First-principles data

We ran HSE12s on body-centered tetragonal Ga and found that its N(E) within ~0.2 eV of EF is 0.320 states/eV per atom and its mean Fermi speed is 19.43 10⁵ m/s.
We ran HSE06 hybrid DFT on the (010) surface plane of Ir₅RhAl₆ (space group No. 65) (19.0-Å-thick slab) and found that its N(E) within ~0.2 eV of EF is 0.179 states/eV per atom.
We ran N12 on the (110) surface plane of Hf₅Te₄ (space group No. 87) (7.5-Å-thick slab) and found that its N(E) within ~0.2 eV of EF is 0.407 states/eV per atom.
We ran DFT-LDA on the (11-20) surface plane of SrAuAg₂ (space group No. 160) (7.0-Å-thick slab) and found that its N(E) within ~0.2 eV of EF is 0.348 states/eV per atom.
We ran HSE06 hybrid DFT on the (11-20) surface of InAu2SbBi2 (space group R3m) (7.1 Å film) (remark: doubtful) and found that its N(E) within ~0.2 eV of EF is 0.332 states/eV per atom.
When the (10-10) surface plane of SrMg₂Ag₂Sn₂ (space group No. 166) (4.1-Å-thick slab) is calculated with r2SCAN+D3(BJ) (remark: doubtful), the N(E) within ~0.2 eV of EF is 0.353 states/eV per atom.
We ran r2SCAN meta-GGA on the (100) surface plane of YMnGe (space group No. 129) (11.8-Å-thick slab) and found that its N(E) within ~0.2 eV of EF is 0.490 states/eV per atom, its spin polarization near the Fermi level is -32.62 % and its maximum atom-resolved spin moment is 3.982 μ_B.
When the (100) surface of WNi3 (space group I4/mmm) (5.3 Å film) is calculated with DFT (PBEsol), the N(E) within ~0.2 eV of EF is 1.077 states/eV per atom.
When the (110) surface plane of TiIr₂In (space group No. 123) (10.5-Å-thick slab) is calculated with optB86b-vdW, the N(E) within ~0.2 eV of EF is 0.592 states/eV per atom.
When the (10-10) surface plane of Y₆AlSb₂ (space group No. 189) (7.1-Å-thick slab) is calculated with DFT (PBEsol), the N(E) within ~0.2 eV of EF is 1.636 states/eV per atom.
When the (10-10) surface plane of ZrCoZn (space group No. 189) (17.6-Å-thick slab) is calculated with rVV10, the N(E) within ~0.2 eV of EF is 0.830 states/eV per atom.
We ran BEEF-vdW on the (110) surface plane of Ru₄Pt₃ (space group No. 139) (9.5-Å-thick slab) and found that its N(E) within ~0.2 eV of EF is 1.154 states/eV per atom.
When the (11-20) surface plane of Pd₂In₃ (space group No. 164) (9.1-Å-thick slab) is calculated with WC, the N(E) within ~0.2 eV of EF is 0.399 states/eV per atom.
We ran HSE06 hybrid DFT on Mn₄FePtNi₄ (space group No. 99) and found that its N(E) within ~0.2 eV of EF is 0.168 states/eV per atom, its spin polarization near the Fermi level is 31.68 % and its maximum atom-resolved spin moment is 3.947 μ_B.
We ran DFT-LDA on the (11-20) surface of Zr3Ta2AlC2 (space group P3m1) (7.9 Å film) and found that its N(E) within ~0.2 eV of EF is 0.736 states/eV per atom.
When VCo₄Al₅ (space group No. 123) is calculated with HSE06 hybrid DFT, the N(E) within ~0.2 eV of EF is 0.257 states/eV per atom.
When the (001) surface plane of Sc₂SbS (space group No. 62) (19.6-Å-thick slab) is calculated with SCAN+rVV10, the N(E) within ~0.2 eV of EF is 0.688 states/eV per atom.
We ran HSE06 hybrid DFT on the (110) surface plane of CaIr₂Sn₂ (space group No. 129) (4.4-Å-thick slab) (remark: doubtful) and found that its N(E) within ~0.2 eV of EF is 0.296 states/eV per atom.
When the (100) surface plane of BaAuIn₂Ge (space group No. 107) (7.0-Å-thick slab) is calculated with r2SCAN meta-GGA, the N(E) within ~0.2 eV of EF is 0.431 states/eV per atom.
When the (110) surface plane of Ag₁₃In₂ (space group No. 2) (7.8-Å-thick slab) is calculated with DFT (PBEsol) (remark: doubtful), the N(E) within ~0.2 eV of EF is 0.386 states/eV per atom.
When the (100) surface of La2Ni2Ga (space group Cmmm) (9.8 Å film) is calculated with HSEsol+SOC, the N(E) within ~0.2 eV of EF is 0.583 states/eV per atom.
When the (10-10) surface plane of Au₇Cu₂ (space group No. 189) (13.3-Å-thick slab) is calculated with HSE06 hybrid DFT, the N(E) within ~0.2 eV of EF is 0.268 states/eV per atom.
We ran HSE06 hybrid DFT on MnCoAlB₂ (space group No. 38) and found that its N(E) within ~0.2 eV of EF is 0.273 states/eV per atom.
We ran rMS-RPBEl on the (100) surface of TiAlN (space group I-4m2) (4.2 Å film) and found that its N(E) within ~0.2 eV of EF is 0.750 states/eV per atom.
When the (10-10) surface plane of NiAuIn₂ (space group No. 164) (10.8-Å-thick slab) is calculated with r2SCAN meta-GGA, the N(E) within ~0.2 eV of EF is 0.460 states/eV per atom.
We ran r2SCAN meta-GGA on the (010) surface of Ta2Rh3 (space group Fdd2) (13.1 Å film) and found that its N(E) within ~0.2 eV of EF is 0.837 states/eV per atom.
When the (100) surface plane of Ca₂Pd₂Cu (space group No. 71) (6.4-Å-thick slab) is calculated with DFT (PBEsol), the N(E) within ~0.2 eV of EF is 0.451 states/eV per atom.
We ran N12 on the (10-10) surface plane of Zr₃MnAl₃Si₂ (space group No. 189) (22.7-Å-thick slab) and found that its N(E) within ~0.2 eV of EF is 0.495 states/eV per atom.
When Ti3Nb2Al2 (space group R-3m) is calculated with r2SCAN+rVV10, the N(E) within ~0.2 eV of EF is 1.109 states/eV per atom.
When the (001) surface plane of Sc₅Sb₄Te (space group No. 87) (8.7-Å-thick slab) is calculated with DFT (PBEsol), the N(E) within ~0.2 eV of EF is 0.303 states/eV per atom.
When the (110) surface of HfPdCuIn (space group F-43m) (13.6 Å film) is calculated with r2SCAN meta-GGA, the N(E) within ~0.2 eV of EF is 0.514 states/eV per atom.
We ran r2SCAN meta-GGA on the (10-10) surface plane of ScNi₃Ga₂ (space group No. 194) (7.0-Å-thick slab) and found that its N(E) within ~0.2 eV of EF is 0.766 states/eV per atom.